{"formula": "Ag3In(AsO4)2", "sg": "C2/m", "xc": "r2SCAN meta-GGA", "Vzz(In) [×10²¹ V/m²]": 5.60, "electric field gradient asymmetry η at the indium nucleus": 0.16, "magnitude of CQ(In) [MHz]": 104, "max. NQR freq. (In) [MHz]": 17.4, "Vzz(As) [×10²¹ V/m²]": 2.37, "electric field gradient asymmetry η at the arsenic nucleus": 0.85}